First-principles data

With r2SCAN meta-GGA, we obtain for a Sn substitutional on In in zinc-blende InP [F-43m] (1 of 16 replaced) a cell parameter a of 5.924 Å, an average bond length at the dopant site (4 nearest neighbors) of 2.606 Å and a relative change in volume per atom of 0.961 %. With DFT (PBE), we obtain for CuPt-ordered InSb0.5As0.5 a cell parameter a of 4.537 Å, a unit-cell edge length c of 22.25 Å, a mass density of 5.356 g/cm³, a mean nearest-neighbor separation of 2.731 Å and a shortest interatomic distance of 2.679 Å.